Computed values

PBEsol on rescaled r²SCAN geometries gives one H atom captured by the Al monovacancy in IrAl [Pm-3m] (H next to 2 Ir) (remark: not checked against measurements; the real crystal is probably full of vacancies, unlike this ideal one) a vacancy trapping energy of interstitial hydrogen neglecting zero-point energy (positive when trapping is favorable) of 0.97 eV and a H–vacancy binding energy (relative to interstitial H, positive for attraction, with r2SCAN ZPE correction) of 0.99 eV.

PBEsol on rescaled r²SCAN geometries gives one H atom captured by the Sc monovacancy in ScAl [Pm-3m] (H next to 2 Al and 3 Sc) (remark: not checked against measurements) a vacancy trapping energy of interstitial hydrogen neglecting zero-point energy (positive when trapping is favorable) of 0.07 eV and a H–vacancy binding energy (relative to interstitial H, positive for attraction, with r2SCAN ZPE correction) of 0.05 eV.